Calculated properties

Within r2SCAN + SOC, MnP-type RhSb (r2SCAN cell and atomic positions, with c > a > b) is found to have a mean Fermi velocity vF of 5.17 ×10⁵ m/s.